Within r2SCAN, Zr6PtGa in Pm-3 is found to have a magnetisation of 0.035 T and a spin polarisation at Fermi level of -3 %.

Ba3F8 in Cm was studied in r2SCAN, where its magnetisation equals 0.12 T.

cubic SnCr4AgSe8 in No. 216 was studied in r2SCAN, where its magnetisation equals 0.44 T and its spin polarisation at Fermi level equals 53 %.

Within r²SCAN+U, triclinic NiP4O11 (nickel ultraphosphate) in No. 2 is found to have a magnetisation of 0.12 T.

Within r²SCAN+rVV10, monoclinic CeCs2P2S7 in No. 5 is found to have a magnetisation of 0.033 T.

orthorhombic AlEuB3O7 in No. 67 was studied in r2SCAN, where its magnetisation equals 0.77 T.

Within r²SCAN+U, rhombohedral NiTi3Sn2P6O24 in No. 146 is found to have a magnetisation of 0.050 T.

Within r2SCAN, ScMnZn17 in R3m is found to have a magnetisation of 0.17 T and a spin polarisation at Fermi level of -8 %.

Within r²SCAN+U+rVV10, cubic VNaRb2Cl6 in No. 225 is found to have a magnetisation of 0.090 T.

La2NiRhSi4 in Amm2 was studied in r2SCAN, where its magnetisation equals 0.072 T and its spin polarisation at Fermi level equals -1 %.

GdSb5O12 in R-3m was studied in r2SCAN, where its magnetisation equals 0.33 T.

rhombohedral PuK6O6 in No. 148 was studied in r2SCAN, where its magnetisation equals 0.096 T.